DFT results

When an isolated Pd atom on suspended defect-free single-layer 2H-WSe2, strained 4% biaxially in tension is calculated with HSE06+rVV10 on r2SCAN+rVV10 geometries (remark: the same calculation in r2SCAN+rVV10 missed its lab check), the binding energy at the global-minimum site with respect to the free atom, positive if bound is 2.15 eV and the E_TS − E_free atom for penetration through the sheet is 0.13 eV.

When the Mg-Cl pair (Mg on Cu's site and Cl on Cu's site) in copper (No. 225) (108-site supercell, 4.42 Å apart, on lattice sites 4.37 Å apart, sharing 2 host neighbours) is calculated with RPBE on rescaled r2SCAN geometries (remark: the same calculation in r2SCAN missed its lab check on indium's pairs in Cu and Ag), the pair binding energy (positive when binding is favorable) is 0.013 eV.

When one Nb atom on free-standing monolayer 1H-MoS2 with one Mo vacancy is calculated with RPBE on r2SCAN+rVV10 geometries (remark: the same calculation in r2SCAN+rVV10 missed its lab check), the binding energy at the global-minimum site with respect to the free atom, positive if bound is 13.52 eV and the energy relative to an adatom on the pristine sheet at its deepest site is -11.36 eV.

When the Si-N pair (Si on Al's site and interstitial N) in aluminum (No. 225) (108-site supercell, 4.37 Å apart, sharing 1 host neighbour, N beside 4 Al) is calculated with r²SCAN (remark: not checked against measurements), the pair binding energy (positive when binding is favorable) is -0.026 eV.

When single Ta atom on suspended 1H-MoS2 monolayer with three S-column vacancies surrounding a single ring is calculated with rev-vdW-DF2 on r2SCAN+rVV10 geometries (remark: the same calculation in r2SCAN+rVV10 missed its lab check), the binding energy at the global-minimum site with respect to the free atom, positive if bound is 8.27 eV, the E_TS − E_free atom for penetration through the sheet is -6.16 eV, the energy relative to an adatom on the pristine sheet at its deepest site is -5.11 eV and the energy at the through-sheet saddle point with respect to an adatom on the defect-free sheet is -2.99 eV.

We ran r2SCAN+rVV10 on one Pt atom on free-standing pristine monolayer 1H-MoS2 (remark: this method missed its lab check) and found that its binding energy at the global-minimum site with respect to the free atom, positive if bound is 3.12 eV, its E_TS − E_free atom for penetration through the sheet is 1.50 eV, its most favorable site energy measured from bulk platinum is 2.99 eV and its formation energy of the pass-through transition state, referenced to bulk Pt is 7.61 eV.

We ran RPBE on r2SCAN+rVV10 geometries on single aluminum adatom on suspended monolayer PtS2 (1T polytype) without defects (remark: the same calculation in r2SCAN+rVV10 missed its lab check) and found that its binding energy at the global-minimum site with respect to the free atom, positive if bound is 3.88 eV and its E_TS − E_free atom for penetration through the sheet is -1.19 eV.

We ran RPBE-D3(0) on r2SCAN+rVV10 geometries on a single oxygen atom on an unsupported h-BN monolayer missing one nitrogen atom (the relaxed defect's two sides differ, and one is called the upper) (remark: barely checked against measurements) and found that its adsorption energy E_ads at the most favourable site (referenced to the free atom, positive means bound) is 8.60 eV, its energy relative to ½ O2 (at its deepest site) is -5.72 eV and its energy relative to an adatom on the pristine sheet (at its deepest site) is -6.99 eV.

When one Co atom on suspended graphene with a C mono-vacancy under 2% tensile biaxial strain is calculated with r2SCAN+rVV10 (remark: this method missed its lab check), the binding energy at the global-minimum site with respect to the free atom, positive if bound is 7.61 eV, the E_TS − E_free atom for penetration through the sheet is -5.56 eV, the most favorable site energy measured from bulk cobalt is -2.72 eV, the formation energy of the pass-through transition state, referenced to bulk Co is -0.67 eV, the energy relative to an adatom on the pristine sheet at its deepest site is -6.64 eV and the energy at the through-sheet saddle point with respect to an adatom on the defect-free sheet is -4.59 eV.

We ran RPBE on r2SCAN+rVV10 geometries on one Ir atom on free-standing monolayer h-BN with a single B vacancy, at 4% biaxial tension (remark: the same calculation in r2SCAN+rVV10 missed its lab check) and found that its binding energy at the global-minimum site with respect to the free atom, positive if bound is 8.61 eV, its E_TS − E_free atom for penetration through the sheet is -7.31 eV, its energy relative to an adatom on the pristine sheet at its deepest site is -7.84 eV and its energy at the through-sheet saddle point with respect to an adatom on the defect-free sheet is -6.54 eV.

We ran HSE06+rVV10 on r2SCAN+rVV10 geometries on Ag adatom on free-standing single-layer hexagonal BN with a four-atom vacancy (one N plus its three nearest neighbours) and 6 O-substituted rim atoms (remark: the same calculation in r2SCAN+rVV10 missed its lab check) and found that its binding energy at the global-minimum site with respect to the free atom, positive if bound is 0.26 eV, its E_TS − E_free atom for penetration through the sheet is 0.57 eV, its energy relative to an adatom on the pristine sheet at its deepest site is -0.08 eV and its energy at the through-sheet saddle point with respect to an adatom on the defect-free sheet is 0.75 eV.

We ran r2SCAN+rVV10 on Ga adatom on freestanding N-doped divacancy graphene with 4 N atoms substituted at the vacancy edge (remark: this method missed its lab check) and found that its binding energy at the global-minimum site with respect to the free atom, positive if bound is 5.36 eV, its most favorable site energy measured from bulk gallium is -2.33 eV and its energy relative to an adatom on the pristine sheet at its deepest site is -4.37 eV.

We ran RPBE on r2SCAN+rVV10 geometries on an Ni adatom on monolayer 1H-MoS2 (free-standing, one S vacancy in the upper face) under 4% biaxial tension (remark: the same calculation in r2SCAN+rVV10 missed its lab check) and found that its binding energy at the global-minimum site with respect to the free atom, positive if bound is 3.82 eV, its E_TS − E_free atom for penetration through the sheet is -1.12 eV, its energy relative to an adatom on the pristine sheet at its deepest site is -1.00 eV and its energy at the through-sheet saddle point with respect to an adatom on the defect-free sheet is 1.70 eV.

When one Cu atom on free-standing graphene with a single C vacancy, at 2% biaxial tension is calculated with rev-vdW-DF2 on r2SCAN+rVV10 geometries (remark: the same calculation in r2SCAN+rVV10 missed its lab check), the binding energy at the global-minimum site with respect to the free atom, positive if bound is 4.10 eV, the E_TS − E_free atom for penetration through the sheet is -3.04 eV, the energy relative to an adatom on the pristine sheet at its deepest site is -3.66 eV and the energy at the through-sheet saddle point with respect to an adatom on the defect-free sheet is -2.59 eV.

We ran RPBE on rescaled r2SCAN geometries on the Al-Al pair (Al on Ir's site) in Ir (Fm-3m) (108-site supercell, 3.83 Å apart, on lattice sites 3.85 Å apart, sharing 4 host neighbours) (remark: the same calculation in r2SCAN missed its lab check on indium's pairs in Cu and Ag) and found that its pair binding energy (positive when binding is favorable) is -0.119 eV.

When Li adatom on free-standing h-BN monolayer containing a four-atom nanopore (one N and its three nearest neighbours) with one H attached to each of its 6 rim atoms is calculated with r2SCAN+rVV10 (remark: this method missed its lab check), the binding energy at the global-minimum site with respect to the free atom, positive if bound is 0.31 eV, the E_TS − E_free atom for penetration through the sheet is 0.24 eV, the most favorable site energy measured from bulk lithium is 1.31 eV, the formation energy of the pass-through transition state, referenced to bulk Li is 1.86 eV, the energy relative to an adatom on the pristine sheet at its deepest site is -0.16 eV and the energy at the through-sheet saddle point with respect to an adatom on the defect-free sheet is 0.38 eV.